We ran Ziman's formula (on r2SCAN's electron-phonon coupling, with PBEsol's spin-orbit correction) on orthorhombic Hf3MgO in Cmcm, #63 and found that its relative temperature coefficient of the electron-phonon resistivity, d(ln ρ)/dT, at 300 K is 0.371 % per K.
When monoclinic Au4PdMg in C2/m, #12 is calculated with DFT (r2SCAN), the formation energy is -0.33 eV atom⁻¹.
We ran r2SCAN, for the best-conducting or the mean polarisation on orthorhombic PbNi2Tm6 in Immm, #71 (remark: above a zero of ε1 at 1.34 eV that is too damped to count) and found that its lowest plasmon energy ħω_p (highest-conductivity or averaged polarization) is 13.66 eV.
When Pr3O4Br in Cmcm is calculated with r2SCAN+rVV10, the theoretical density is 5.84 g/cc and the energy relative to the most stable decomposition products is 10 meV atom⁻¹.